Relaxed structures from a DFT study of interstitial Be at the threading edge (a-type) dislocation in GaN (P63mc)

They can include metastable forms and reference structures, such as a clean host or a free molecule. Learned potentials proposed many of the starting structures, and made any amorphous part.

The defect in the dipole's cell (BeGa340N340, charge -1), relaxed in r2SCAN:
681
Lattice="27.1054 0 -0.0001 1.511 27.6512 -0.0001 0 0 10.3674" pbc="T T T"
Ga 4.121 4.735 -0.001
Ga 7.867 4.753 0
Ga 17.975 9.806 0
Ga 21.073 9.775 0
Ga 14.909 9.935 0.001
Ga 24.163 9.85 0.001
Ga 27.196 10.037 0.001
Ga 11.895 10.124 0.001
Ga 19.52 12.55 -0.001
Ga 22.578 12.572 -0.001
Ga 16.488 12.678 0
Ga 25.597 12.751 0
Ga 13.497 12.888 0
Ga 10.525 13.117 0.001
Ga 4.454 13.259 0
Ga 7.515 13.28 0
Ga 12.07 15.856 0.002
Ga 2.905 15.966 0.002
Ga 5.972 16.05 0.003
Ga 9.043 16.009 0.003
Ga 13.662 18.603 0.003
Ga 1.307 18.682 0.003
Ga 10.606 18.745 0.004
Ga 4.394 18.794 0.003
Ga 7.506 18.814 0.004
Ga 18.487 21.131 0.007
Ga 23.568 21.16 0.006
Ga 15.418 21.31 0.004
Ga 26.652 21.359 0.004
Ga 2.714 21.499 0.002
Ga 9.1 21.548 0.002
Ga 12.277 21.458 0.002
Ga 5.907 21.564 0.002
Ga 21.033 23.664 0.017
Ga 17.486 23.913 0.004
Ga 24.586 23.935 0.004
Ga 14.11 24.096 0.001
Ga 27.981 24.122 0.001
Ga 10.792 24.24 0
Ga 4.212 24.256 0
Ga 7.505 24.295 0
Ga 19.343 26.476 0
Ga 22.722 26.479 0
Ga 15.928 26.668 0.002
Ga 26.152 26.674 0.002
Ga 12.543 26.849 0
Ga 2.453 26.855 0
N 17.977 9.815 1.945
N 21.077 9.781 1.944
N 24.169 9.858 1.944
N 14.906 9.95 1.948
N 11.878 10.141 1.946
N 27.21 10.05 1.943
N 3.035 10.373 1.925
N 8.943 10.415 1.925
N 5.988 10.647 1.902
N 19.525 12.561 1.935
N 22.573 12.582 1.934
N 16.5 12.699 1.942
N 25.584 12.77 1.939
N 13.507 12.91 1.945
N 1.438 13.062 1.937
N 10.532 13.13 1.94
N 4.439 13.289 1.931
N 7.527 13.31 1.931
N 21.037 15.29 1.909
N 18.039 15.422 1.932
N 24.029 15.466 1.931
N 15.076 15.678 1.943
N 26.98 15.777 1.939
N 12.082 15.874 1.944
N 2.891 15.985 1.94
N 9.056 16.027 1.942
N 5.972 16.064 1.942
N 19.568 18.079 1.912
N 22.491 18.098 1.91
N 16.677 18.434 1.935
N 25.378 18.493 1.933
N 13.668 18.618 1.946
N 1.301 18.694 1.944
N 4.391 18.8 1.947
N 7.509 18.82 1.948
N 10.613 18.756 1.947
N 19.521 1.523 1.964
N 16.193 1.582 1.965
N 22.857 1.57 1.964
N 12.816 1.748 1.964
N 26.252 1.73 1.963
N 2.561 1.917 1.965
N 9.42 1.93 1.966
N 5.995 2.094 1.972
N 17.883 4.275 1.959
N 21.163 4.261 1.959
N 24.469 4.335 1.96
N 14.589 4.369 1.96
N 0.728 4.498 1.962
N 11.244 4.536 1.963
N 4.166 4.711 1.97
N 7.82 4.729 1.971
N 19.524 7.009 1.953
N 22.731 7.031 1.953
N 16.325 7.072 1.954
N 25.952 7.144 1.954
N 13.123 7.21 1.955
N 2.091 7.36 1.952
N 9.894 7.412 1.953
N 5.211 7.795 1.952
N 6.78 7.806 1.952
N 18.521 21.152 1.956
N 23.531 21.176 1.955
N 15.441 21.304 1.959
N 26.629 21.348 1.958
N 2.706 21.49 1.954
N 9.104 21.542 1.955
N 12.286 21.453 1.955
N 5.907 21.556 1.954
N 21.031 23.609 1.988
N 17.484 23.886 1.97
N 24.586 23.903 1.969
N 14.113 24.07 1.962
N 27.979 24.091 1.961
N 4.21 24.233 1.96
N 10.796 24.219 1.96
N 7.506 24.277 1.96
N 19.348 26.447 1.972
N 22.717 26.447 1.971
N 15.93 26.638 1.966
N 26.151 26.639 1.966
N 2.451 26.822 1.963
N 12.545 26.822 1.964
N 5.834 26.977 1.965
N 9.176 26.976 1.965
Ga 19.869 19.915 2.422
Ga 22.188 19.933 2.421
Ga 17.85 0.661 2.591
Ga 21.192 0.661 2.591
Ga 14.469 0.826 2.593
Ga 24.588 0.825 2.593
Ga 0.891 1.007 2.593
Ga 11.081 1.009 2.593
Ga 4.309 1.179 2.59
Ga 7.678 1.18 2.59
Ga 16.219 3.431 2.591
Ga 19.52 3.372 2.591
Ga 22.829 3.417 2.591
Ga 12.882 3.587 2.591
Ga 26.184 3.566 2.591
Ga 2.482 3.755 2.596
Ga 9.499 3.772 2.595
Ga 5.995 3.971 2.596
Ga 17.91 6.117 2.592
Ga 21.134 6.102 2.591
Ga 14.688 6.212 2.591
Ga 24.371 6.174 2.591
Ga 0.526 6.331 2.59
Ga 11.45 6.375 2.59
Ga 3.817 6.53 2.592
Ga 8.176 6.551 2.593
Ga 19.52 8.846 2.593
Ga 16.403 8.912 2.595
Ga 22.648 8.867 2.594
Ga 25.755 8.978 2.595
Ga 13.324 9.051 2.596
Ga 1.7 9.183 2.597
Ga 10.292 9.242 2.597
Ga 4.611 9.55 2.591
Ga 7.378 9.566 2.59
Ga 17.979 11.646 2.593
Ga 21.057 11.609 2.591
Ga 24.131 11.689 2.593
Ga 14.943 11.792 2.594
Ga 27.154 11.891 2.593
Ga 11.945 11.991 2.593
Ga 3.009 12.192 2.593
Ga 8.972 12.234 2.593
Ga 5.989 12.401 2.593
Ga 19.51 14.377 2.586
Ga 22.575 14.398 2.585
Ga 16.491 14.532 2.592
Ga 25.589 14.601 2.591
Ga 13.518 14.758 2.592
Ga 1.443 14.893 2.592
Ga 10.525 14.962 2.594
Ga 4.45 15.092 2.595
Ga 7.507 15.113 2.596
Ga 21.036 17.076 2.578
Ga 18.038 17.241 2.59
Ga 24.032 17.284 2.589
Ga 15.114 17.526 2.589
Ga 26.952 17.615 2.589
Ga 12.102 17.712 2.594
Ga 2.873 17.808 2.595
Ga 5.956 17.886 2.595
Ga 9.047 17.851 2.595
Ga 16.924 20.257 2.607
Ga 25.139 20.309 2.607
Ga 1.154 20.518 2.595
Ga 13.819 20.452 2.595
Ga 4.324 20.628 2.593
Ga 7.503 20.65 2.593
Ga 10.673 20.587 2.593
Ga 19.125 22.912 2.596
Ga 22.939 22.932 2.596
Ga 15.734 23.125 2.588
Ga 26.345 23.163 2.588
Ga 2.579 23.319 2.59
Ga 12.415 23.285 2.589
Ga 5.87 23.391 2.59
Ga 9.138 23.378 2.59
Ga 21.031 25.525 2.591
Ga 17.588 25.718 2.595
Ga 24.483 25.731 2.595
Ga 14.194 25.903 2.593
Ga 27.896 25.92 2.593
Ga 4.174 26.072 2.591
Ga 7.505 26.12 2.59
Ga 10.83 26.061 2.591
N 20.235 19.87 4.437
N 21.823 19.882 4.436
N 17.914 6.123 4.545
N 21.127 6.111 4.545
N 14.712 6.214 4.544
N 24.346 6.181 4.543
N 0.445 6.325 4.54
N 11.535 6.364 4.541
N 3.56 6.492 4.521
N 8.439 6.512 4.521
N 19.517 8.842 4.538
N 16.405 8.904 4.538
N 22.642 8.863 4.537
N 13.342 9.038 4.537
N 25.739 8.969 4.535
N 1.661 9.166 4.532
N 10.333 9.221 4.533
N 4.539 9.537 4.502
N 7.453 9.553 4.503
N 17.97 11.632 4.532
N 21.056 11.597 4.531
N 24.138 11.675 4.531
N 14.937 11.778 4.536
N 27.158 11.878 4.533
N 11.941 11.972 4.536
N 3.005 12.188 4.524
N 8.978 12.229 4.525
N 5.99 12.366 4.513
N 19.502 14.354 4.518
N 22.586 14.375 4.518
N 16.49 14.524 4.53
N 25.593 14.595 4.528
N 13.512 14.739 4.536
N 1.449 14.883 4.531
N 10.519 14.95 4.534
N 4.456 15.076 4.529
N 7.5 15.096 4.53
N 21.038 17.023 4.494
N 18.075 17.247 4.517
N 23.998 17.292 4.516
N 15.134 17.51 4.535
N 26.934 17.604 4.532
N 12.108 17.7 4.54
N 2.866 17.798 4.537
N 9.044 17.84 4.539
N 5.952 17.878 4.538
N 28.203 20.515 4.548
N 4.306 20.629 4.546
N 7.501 20.65 4.546
N 10.689 20.584 4.547
N 17.846 0.687 4.559
N 21.196 0.688 4.559
N 14.47 0.849 4.556
N 24.587 0.852 4.556
N 0.888 1.035 4.556
N 11.083 1.032 4.557
N 4.313 1.211 4.561
N 7.675 1.21 4.561
N 16.219 3.449 4.552
N 19.52 3.389 4.552
N 22.827 3.438 4.552
N 12.891 3.603 4.552
N 26.175 3.586 4.552
N 2.467 3.77 4.559
N 9.514 3.783 4.559
N 5.995 4.032 4.572
N 17.1 20.242 4.555
N 24.967 20.297 4.554
N 13.878 20.444 4.55
N 19.192 22.931 4.567
N 22.874 22.953 4.566
N 15.763 23.129 4.555
N 26.317 23.172 4.554
N 2.568 23.331 4.552
N 12.425 23.293 4.553
N 5.866 23.401 4.551
N 9.139 23.387 4.551
N 21.032 25.564 4.569
N 17.596 25.735 4.562
N 24.475 25.752 4.561
N 14.199 25.921 4.557
N 27.891 25.943 4.556
N 4.174 26.096 4.556
N 7.505 26.138 4.555
N 10.828 26.081 4.556
Ga 4.884 7.712 5.087
Ga 7.11 7.727 5.087
Ga 19.521 1.543 5.182
Ga 16.19 1.605 5.182
Ga 22.859 1.596 5.182
Ga 12.819 1.768 5.183
Ga 26.248 1.755 5.183
Ga 2.556 1.939 5.182
Ga 9.425 1.949 5.182
Ga 5.995 2.127 5.179
Ga 17.883 4.286 5.181
Ga 21.161 4.275 5.181
Ga 14.595 4.38 5.179
Ga 24.462 4.35 5.179
Ga 0.708 4.509 5.177
Ga 11.264 4.543 5.177
Ga 4.121 4.735 5.183
Ga 7.867 4.752 5.183
Ga 19.522 7.011 5.182
Ga 22.718 7.034 5.181
Ga 16.336 7.071 5.181
Ga 25.908 7.144 5.179
Ga 13.169 7.205 5.179
Ga 1.944 7.35 5.179
Ga 10.044 7.398 5.18
Ga 17.975 9.806 5.184
Ga 21.073 9.774 5.184
Ga 14.911 9.94 5.184
Ga 24.163 9.851 5.185
Ga 27.193 10.042 5.184
Ga 11.896 10.126 5.184
Ga 3.012 10.371 5.18
Ga 8.969 10.411 5.18
Ga 5.99 10.57 5.169
Ga 19.519 12.548 5.184
Ga 22.579 12.57 5.184
Ga 16.495 12.691 5.183
Ga 25.589 12.764 5.183
Ga 13.5 12.892 5.184
Ga 1.445 13.053 5.183
Ga 10.526 13.118 5.184
Ga 4.453 13.261 5.184
Ga 7.514 13.281 5.184
Ga 21.038 15.266 5.185
Ga 18.05 15.423 5.18
Ga 24.021 15.468 5.179
Ga 15.073 15.66 5.184
Ga 26.986 15.764 5.183
Ga 12.076 15.858 5.186
Ga 2.899 15.969 5.186
Ga 9.045 16.01 5.187
Ga 5.97 16.051 5.186
Ga 19.643 18.111 5.164
Ga 22.419 18.131 5.164
Ga 16.717 18.411 5.192
Ga 25.342 18.473 5.192
Ga 13.688 18.601 5.188
Ga 1.282 18.68 5.188
Ga 10.616 18.745 5.188
Ga 4.384 18.794 5.187
Ga 7.506 18.814 5.187
Ga 18.83 21.104 5.18
Ga 23.229 21.128 5.179
Ga 15.545 21.291 5.181
Ga 26.529 21.339 5.181
Ga 2.672 21.492 5.184
Ga 9.111 21.545 5.185
Ga 12.32 21.451 5.184
Ga 5.897 21.561 5.185
Ga 21.031 23.684 5.198
Ga 17.511 23.891 5.192
Ga 24.56 23.911 5.192
Ga 14.129 24.081 5.184
Ga 27.963 24.106 5.185
Ga 4.204 24.25 5.183
Ga 10.8 24.233 5.183
Ga 7.506 24.291 5.183
Ga 19.344 26.48 5.185
Ga 22.72 26.483 5.185
Ga 15.935 26.66 5.186
Ga 26.146 26.665 5.186
Ga 2.448 26.848 5.184
Ga 12.548 26.843 5.184
Ga 5.836 27.001 5.182
Ga 9.173 26.999 5.182
N 19.521 1.523 7.148
N 16.193 1.582 7.149
N 22.856 1.57 7.148
N 12.817 1.747 7.147
N 26.251 1.729 7.147
N 2.561 1.916 7.149
N 9.42 1.93 7.149
N 17.883 4.275 7.143
N 21.163 4.262 7.143
N 24.469 4.335 7.143
N 14.589 4.369 7.144
N 0.728 4.497 7.146
N 11.244 4.536 7.146
N 19.524 7.009 7.137
N 22.731 7.031 7.137
N 16.325 7.072 7.138
N 25.952 7.145 7.137
N 13.123 7.21 7.139
N 2.091 7.361 7.135
N 9.894 7.412 7.136
N 5.211 7.795 7.135
N 6.78 7.806 7.135
N 17.978 9.816 7.129
N 21.077 9.782 7.128
N 24.168 9.86 7.128
N 14.906 9.951 7.131
N 11.878 10.141 7.129
N 27.21 10.051 7.126
N 3.035 10.373 7.108
N 8.943 10.415 7.109
N 5.988 10.647 7.085
N 19.525 12.565 7.119
N 22.572 12.586 7.119
N 16.501 12.701 7.124
N 25.583 12.772 7.121
N 13.507 12.91 7.128
N 1.437 13.062 7.121
N 10.532 13.131 7.123
N 4.439 13.289 7.114
N 7.527 13.31 7.115
N 21.036 15.301 7.106
N 18.042 15.426 7.11
N 24.027 15.47 7.109
N 15.076 15.679 7.127
N 26.98 15.778 7.123
N 12.082 15.875 7.128
N 2.891 15.985 7.124
N 9.056 16.027 7.126
N 5.971 16.064 7.125
N 19.568 18.121 7.077
N 22.491 18.14 7.077
N 16.674 18.433 7.125
N 25.382 18.492 7.124
N 13.669 18.618 7.129
N 1.3 18.693 7.127
N 4.391 18.8 7.13
N 7.509 18.82 7.131
N 10.613 18.756 7.13
N 18.578 21.129 7.105
N 23.475 21.152 7.104
N 15.451 21.307 7.123
N 26.618 21.35 7.121
N 2.703 21.49 7.133
N 9.105 21.542 7.136
N 12.29 21.453 7.133
N 5.906 21.556 7.135
N 14.114 24.069 7.144
N 27.978 24.089 7.144
N 4.209 24.232 7.143
N 10.796 24.219 7.143
N 7.506 24.277 7.143
N 15.932 26.636 7.149
N 26.149 26.637 7.149
N 2.451 26.822 7.146
N 12.546 26.821 7.147
N 5.834 26.976 7.148
N 9.176 26.976 7.149
N 5.995 2.094 7.156
N 4.166 4.71 7.154
N 7.82 4.729 7.155
N 21.031 23.614 7.178
N 17.489 23.876 7.155
N 24.582 23.893 7.154
N 19.348 26.447 7.157
N 22.717 26.447 7.157
Ga 21.036 17.109 7.741
Ga 17.851 0.66 7.775
Ga 21.192 0.66 7.775
Ga 14.47 0.825 7.775
Ga 24.587 0.823 7.776
Ga 0.891 1.007 7.776
Ga 11.081 1.009 7.776
Ga 4.309 1.179 7.773
Ga 7.679 1.18 7.773
Ga 16.219 3.431 7.775
Ga 19.52 3.371 7.775
Ga 22.829 3.416 7.775
Ga 12.883 3.587 7.775
Ga 26.184 3.566 7.775
Ga 2.482 3.755 7.779
Ga 9.499 3.771 7.779
Ga 5.995 3.971 7.779
Ga 17.91 6.117 7.775
Ga 21.134 6.103 7.775
Ga 14.688 6.212 7.775
Ga 24.371 6.174 7.775
Ga 0.526 6.331 7.774
Ga 11.451 6.375 7.774
Ga 3.817 6.53 7.775
Ga 8.176 6.551 7.776
Ga 19.52 8.847 7.777
Ga 16.403 8.913 7.778
Ga 22.648 8.867 7.777
Ga 25.755 8.979 7.779
Ga 13.324 9.052 7.779
Ga 1.699 9.183 7.78
Ga 10.292 9.242 7.78
Ga 4.611 9.549 7.774
Ga 7.378 9.566 7.774
Ga 17.979 11.648 7.776
Ga 21.057 11.61 7.775
Ga 24.13 11.691 7.776
Ga 14.943 11.793 7.777
Ga 27.153 11.891 7.775
Ga 11.945 11.991 7.777
Ga 3.009 12.192 7.776
Ga 8.972 12.235 7.777
Ga 5.988 12.401 7.777
Ga 19.509 14.383 7.771
Ga 22.576 14.404 7.771
Ga 16.493 14.534 7.772
Ga 25.587 14.603 7.771
Ga 13.518 14.758 7.776
Ga 1.443 14.893 7.776
Ga 10.526 14.962 7.777
Ga 4.45 15.092 7.779
Ga 7.507 15.113 7.779
Ga 18.049 17.249 7.759
Ga 24.021 17.292 7.758
Ga 15.112 17.525 7.777
Ga 26.954 17.614 7.778
Ga 12.102 17.713 7.777
Ga 2.873 17.809 7.778
Ga 5.956 17.886 7.778
Ga 9.047 17.851 7.778
Ga 19.89 19.927 7.777
Ga 22.166 19.945 7.775
Ga 16.936 20.264 7.759
Ga 25.127 20.317 7.759
Ga 1.149 20.52 7.768
Ga 13.824 20.454 7.768
Ga 4.323 20.629 7.773
Ga 10.674 20.588 7.773
Ga 7.503 20.65 7.774
Ga 19.13 22.892 7.786
Ga 22.934 22.913 7.785
Ga 15.733 23.122 7.772
Ga 26.346 23.161 7.772
Ga 2.579 23.318 7.772
Ga 12.415 23.285 7.771
Ga 5.869 23.39 7.773
Ga 9.138 23.378 7.773
Ga 21.031 25.52 7.775
Ga 17.59 25.712 7.774
Ga 24.481 25.726 7.774
Ga 14.195 25.902 7.774
Ga 27.896 25.919 7.774
Ga 4.173 26.072 7.773
Ga 7.505 26.12 7.773
Ga 10.83 26.06 7.773
N 17.847 0.684 9.743
N 21.195 0.685 9.743
N 14.468 0.855 9.739
N 24.589 0.858 9.738
N 0.89 1.04 9.74
N 11.081 1.037 9.74
N 4.314 1.214 9.744
N 7.674 1.213 9.744
N 16.22 3.449 9.736
N 19.52 3.388 9.736
N 22.826 3.438 9.736
N 12.89 3.605 9.736
N 26.175 3.588 9.735
N 2.468 3.772 9.742
N 9.514 3.785 9.743
N 17.914 6.123 9.729
N 21.127 6.11 9.729
N 14.713 6.213 9.728
N 24.346 6.18 9.727
N 0.445 6.325 9.724
N 11.535 6.364 9.724
N 3.561 6.492 9.704
N 8.439 6.512 9.705
N 19.517 8.842 9.722
N 16.405 8.903 9.722
N 22.641 8.862 9.721
N 13.34 9.035 9.721
N 25.739 8.968 9.719
N 1.663 9.163 9.715
N 10.333 9.22 9.717
N 4.54 9.535 9.686
N 7.453 9.552 9.686
N 17.97 11.631 9.716
N 21.056 11.598 9.714
N 24.138 11.674 9.715
N 14.931 11.77 9.718
N 27.164 11.87 9.715
N 11.938 11.969 9.72
N 3.008 12.185 9.707
N 8.977 12.227 9.709
N 5.991 12.365 9.696
N 19.499 14.359 9.704
N 22.588 14.381 9.704
N 16.469 14.502 9.711
N 25.614 14.573 9.709
N 13.502 14.733 9.72
N 1.459 14.876 9.714
N 10.515 14.947 9.718
N 4.46 15.072 9.712
N 7.5 15.094 9.713
N 21.037 17.066 9.67
N 18.004 17.195 9.688
N 24.069 17.24 9.687
N 15.097 17.5 9.72
N 26.97 17.594 9.718
N 12.09 17.695 9.722
N 2.884 17.794 9.719
N 9.039 17.838 9.722
N 5.957 17.875 9.721
N 19.666 19.829 9.746
N 22.395 19.854 9.745
N 16.867 20.257 9.711
N 25.198 20.314 9.71
N 13.797 20.445 9.725
N 1.176 20.516 9.724
N 4.33 20.628 9.727
N 7.501 20.649 9.728
N 10.663 20.584 9.728
N 15.731 23.142 9.743
N 26.349 23.186 9.742
N 2.582 23.338 9.736
N 12.411 23.299 9.737
N 5.87 23.404 9.734
N 9.135 23.389 9.735
N 17.587 25.748 9.742
N 24.485 25.766 9.741
N 14.191 25.932 9.739
N 27.899 25.955 9.738
N 4.178 26.101 9.739
N 7.505 26.142 9.738
N 10.825 26.086 9.739
N 5.996 4.034 9.755
N 19.132 22.913 9.758
N 22.935 22.939 9.756
N 21.032 25.545 9.754
Ga 4.885 7.711 10.27
Ga 7.111 7.726 10.271
Ga 19.521 1.542 10.366
Ga 16.19 1.605 10.366
Ga 22.858 1.596 10.366
Ga 12.818 1.771 10.366
Ga 26.249 1.758 10.366
Ga 2.557 1.942 10.366
Ga 9.424 1.952 10.366
Ga 5.995 2.129 10.363
Ga 17.884 4.286 10.365
Ga 21.161 4.274 10.365
Ga 14.595 4.38 10.363
Ga 24.462 4.35 10.363
Ga 0.708 4.509 10.361
Ga 11.264 4.543 10.36
Ga 19.523 7.011 10.365
Ga 22.717 7.033 10.364
Ga 16.336 7.071 10.364
Ga 25.907 7.143 10.363
Ga 13.168 7.204 10.362
Ga 1.945 7.349 10.363
Ga 10.043 7.398 10.363
Ga 3.013 10.369 10.363
Ga 8.969 10.41 10.364
Ga 5.99 10.569 10.352
Ga 1.448 13.049 10.366
Ga 21.038 15.284 10.353
Ga 18.022 15.395 10.366
Ga 24.049 15.44 10.365
Ga 15.062 15.654 10.366
Ga 26.996 15.757 10.365
Ga 19.55 18.036 10.361
Ga 22.511 18.058 10.359
Ga 16.672 18.413 10.358
Ga 25.386 18.476 10.358
Be 21.028 20.191 10.362
Ga 5.838 27.005 10.366
Ga 9.172 27.002 10.366
